First-principles data

[LDA] NaPbF3 (R3c), compare: mixture: calculated Kohn–Sham gap in the local-density approximation (LDA) = 4.25 eV